| crystal | system | functional | remark | ground-state QTAIM charge of Si [e] | Q_Bader of Si (final state, incl. core-hole charge) [e] | number of electrons gained by the adsorbate on core-hole formation from Bader analysis, which overestimates the charge transfer |
|---|---|---|---|---|---|---|
| α-cristobalite SiO2(101) with 2.4 OSiMe3 and 2.4 OH per nm² | Si atom (in C3H9Si; bonded to 3 C, and to O of the surface) of the adsorbed product of the step O-H* + SiMe3(NMe2) → O-SiMe3* + HNMe2, coverage 0.61 per nm² | r2SCAN on r2SCAN+rVV10 geometries | one of several forms of this termination; the product may have lower forms | 2.90 | 2.18 | 0.23 |